1. interface diffusion of Ta along the Rh(111)‖3C-SiC(111) coincidence interface (Si-terminated 3C-SiC), surface cell ratio 4:3, misorientation 30°, ε1 = 0.7% and ε2 = 0.7% in SiC: DFT-PBEsol (remark: the same calculation in r2SCAN missed its lab check; an idealized interface) diffusion activation energy along [-101], including any defect formation 3.62 eV, diffusion activation energy along [1-21], including any defect formation 3.62 eV, minimum activation energy over directions, referenced to bulk diffusion -0.44 eV, effective boundary activation energy with segregation, Q_gb + E_seg, minus the bulk activation energy (lowest-Q direction) -0.56 eV
2. the reaction W(CH3)6(g) + 3 HCHO(g) → W(s) + 3 CO(g) + 6 CH4(g): RPBE//rev-vdW-DF2 (remark: this method missed its lab check, putting depositions too far uphill) ΔE_rxn (electronic) -6.76 eV, thermodynamic driving force as ΔG of reaction at 200 °C, each gas at 1 bar -9.90 eV, thermodynamic driving force as ΔG of reaction at 300 °C, each gas at 1 bar -10.53 eV, thermodynamic driving force as ΔG of reaction at 400 °C, each gas at 1 bar -11.15 eV
3. the gas-phase ligand exchange IrH3F3 + SiH4 → IrH4F2 + SiH3F: ωB97X-D3(BJ) (remark: a species has a lower, rearranged form) length of the new iridium–hydrogen bond in the first reaction product 1.64 angstrom, Ir–H Mayer bond order in the first product (new bond) 0.79, Ir Hirshfeld charge (first product) 0.41 e
4. the reaction SiH4* + F* → SiH3* + HF* on Si-terminated PtSi(011) (axes b < a < c) precovered with 5.1 F per nm², 1.58 nm² cell: r2SCAN+rVV10//rev-vdW-DF2 (remark: not checked against measurements; it may split as it lands; the surface itself rearranges) Δ_rE for separately adsorbed species 0.48 eV
5. hydroxylated m-HfO2(-111) slab with 2.3 singly coordinated and 2.3 bridge-bonded OH groups per nm² of surface, C atom (in C11H19O2; bonded to H and 2 C) of reacted 2,2,6,6-tetramethyl-3,5-heptanedione (enol) (split into C11H19O2 (on Hf) and H (on O)), adsorbate coverage of 0.57 per nm²: HSE06 ΔSCF on r2SCAN+rVV10 geometries (remark: not checked against measurements; other products may be lower) core-level C 1s binding-energy shift (relative to C bonded to H and 2 C in gaseous Hthd) -0.44 eV
6. bare rutile GeO2(110), etch step CH3Cl(g) → CH3 (on 1 O) + Cl (on 1 Ge) (CH3Cl breaking its C-Cl bond), 1.07 nm² cell: r2SCAN+rVV10 (remark: sensitive to the slab's thickness) change in outward dipole moment per cell from the initial surface to the adsorbed products 0.29 e Å
7. one adsorbed H atom on the bare (110) surface of InP: r2SCAN+rVV10 (remark: not checked against measurements) adatom binding energy relative to the free atom (negative = bound) -2.079 eV
8. Ta(CH3)3Cl2* → Ta(CH3)3Cl* + Cl* elementary reaction on Al-terminated Al3Ta ((110) facet) with an Cl precoverage of 7.2 per nm², surface cell area 1.4 nm²: harmonic transition-state theory on RPBE//rev-vdW-DF2 (remark: the surface itself rearranges; the layer rearranges into a lower form than its reference; the layer has a lower arrangement that the search missed; the barrier may be far too high, as the path may not begin at the reactant's lowest pose; counts from the reactant's rearranged layer; may include a further rebuilding of the surface; only an estimate, as no saddle converged; may be too fast, as any rise to the separated fragments isn't counted; the reactant is unbound in this method, so this means little) log₁₀ of the forward rate constant k_f (s⁻¹) at 200 °C -0.7, log₁₀ of the forward rate constant k_f (s⁻¹) at 300 °C 1.9, log₁₀ of the forward rate constant k_f (s⁻¹) at 400 °C 3.7
9. Re_2 cluster adsorbed on the α-cristobalite SiO2(101) surface at a coverage of 4.9 single silanols/nm², most stable flat-lying geometry: r2SCAN+rVV10 minimum Re–Re distance within the cluster 2.11 angstrom, nearest-neighbor distance to a surface O atom 2.24 angstrom, net Bader charge of the cluster 0.14 e, Σm_Hirshfeld over the cluster atoms (spin only) 0.1 μB, cluster adhesion energy referenced to the unrelaxed gas-phase cluster in its supported shape (positive means bound) 1.12 eV
10. gaseous SiCpH2, name: (cyclopentadienyl)dihydridosilicon: r2SCAN-D4//ωB97X-D3(BJ) (remark: not checked against measurements) AEA 1.47 eV, VDE of the anion 2.17 eV
11. La:HfO2 in the antipolar Pbca phase, 6.25 cation% La, with compensating V_O on 1.56% of O sites, lattice-matched to the polar phase's (001) plane under +2% biaxial strain, own minimum-energy orientation, cation disorder from a single Hf30La2O63 SQS: DFT-PBEsol (remark: not checked against measurements) film energy relative to the polar orthorhombic phase (Pca2_1) film -17.8 meV per formula unit
12. the gas-phase ion-pair formation e⁻ + Me2S2 → SMe⁺ (rearranged) + SMe⁻ + e⁻, parent molecule: dimethyl disulfide: B2GP-PLYP-D3(BJ)//ωB97X-D3(BJ) (remark: not checked against measurements) thermodynamic threshold energy at 0 K 8.82 eV
13. Co(iPr-amd)2 adsorbed on Co/Si-terminated CoSi(100) precovered with 1.9 N(CH3)2 per nm², 1.56 nm² cell, iPr-amd: N,N'-diisopropylacetamidinate: r2SCAN+rVV10//rev-vdW-DF2 (remark: the same calculation in rev-vdW-DF2 missed its lab check on clean surfaces; the energy of spin polarization is rev-vdW-DF2's; close to its periodic image, so may depend on the cell's size; the slab's lower magnetic state isn't used; may be bound too weakly, as this method favours another spin) adsorption energy E_ads (negative = bound) -2.51 eV, ΔΔE_ads vs. clean surface (positive = weaker binding) 1.48 eV
14. gas-phase reaction WCp2H2 → WCpH2 + Cp: a collision-limit estimate on ωB97M-V//PBE0-D3(BJ) (remark: not checked against measurements; unsure, as CCSD(T) disagrees; a ground state's spin is unsure) upper-limit estimate of log10(k_∞ / s⁻¹) at T = 200 °C -33.6, upper-limit estimate of log10(k_∞ / s⁻¹) at T = 300 °C -23.7, upper-limit estimate of log10(k_∞ / s⁻¹) at T = 400 °C -16.7
15. Si vacancy with N in place of C beside it near the interface of nitrided SiO2 on the polar faces of 4H-SiC, 3.2 Å into 4H-SiC from interface 1, Si face (0001) of 4H-SiC against nitrided SiO2: DFT-r2SCAN (remark: one site in one model; the defect moves or rebonds away from this site; includes a wider rearrangement of the stack; its rebonding leaves an atom further out short of a bond; the same calculation in HSE06 missed its lab check) E(+3/+2) − E_V in terms of the 4H-SiC valence band edge 0.04 eV, E(+2/+1) − E_V in terms of the 4H-SiC valence band edge 0.19 eV
16. near-interface hydrogen interstitial in SiO2/Si(001) model 2, 1.1 Å into the Si from interface 1, bonded to 2 Si at charge +1, bonded to 1 Si at charge -1: DFT-HSE06 (remark: one site in one model) spin-only total magnetic moment of the supercell, charge state +1 0.00 μB, length of the shortest bond formed by the H atom, with Si, charge state +1 1.625 angstrom, IAO partial charge on H (charge state +1) -0.15 e